Simulation summary

We ran PBEsol on MgHgSeTe (R3m) (remark: doubtful: the gap is so narrow that the bands may be inverted) and found that its CBM effective mass is 0.04 m_0.
We ran PBEsol on CsGeI3 (R3m) and found that its CBM effective mass is 0.13 m_0.
We ran r2SCAN on Ba3HfSn2O9 (P4/mmm) and found that its CBM effective mass is 0.27 m_0.
We ran LDA on SrCaTi2O6 (I-42m) (+1.6% biaxial strain in the (001) plane) (remark: doubtful) and found that its CBM effective mass is 1.37 m_0.
We ran PBE on MgCdZn2S4 (Pm) (+1.5% biaxial strain in the (001) plane) and found that its CBM effective mass is 0.18 m_0.
When rock-salt lithium chloride (at 1.5 GPa) is calculated with LDA, the CBM effective mass is 0.41 m_0.
We ran PBEsol on zinc indate (ZnIn2O4) (Pnma) (+1.2% uniaxial strain along [100]) and found that its CBM effective mass is 0.22 m_0.
When Y4In4AlGaN10 (Pm) is calculated with r2SCAN, the CBM effective mass is 0.21 m_0.
When InGa2Al2As5 (I-4m2) (+1% biaxial strain in the (001) plane) is calculated with r²SCAN+D3(BJ), the CBM effective mass is 0.08 m_0.
We ran r2SCAN on Pb3In2O5F2 (I4/mmm) and found that its CBM effective mass is 0.50 m_0.
When CdZnCl2Br2 (Cm) (+3% biaxial strain in the (100) plane, other dimensions held) is calculated with PBE+D3(BJ), the CBM effective mass is 0.33 m_0.
When InGa5Al2N8 (I-4m2) is calculated with r2SCAN, the CBM effective mass is 0.20 m_0.
When ScGaAl2N4 (Cm) (at 2.5 GPa) is calculated with PBEsol, the CBM effective mass is 0.29 m_0.
We ran r2SCAN on TeMoO6 (P4/mbm) (at 15 GPa) (remark: doubtful) and found that its CBM effective mass is 0.19 m_0.
When BaSrZr2O6 (Cmcm) is calculated with PBE, the CBM effective mass is 0.60 m_0.
When PbSrZr2O6 (Cmmm) is calculated with MS2 (remark: doubtful), the CBM effective mass is 0.87 m_0.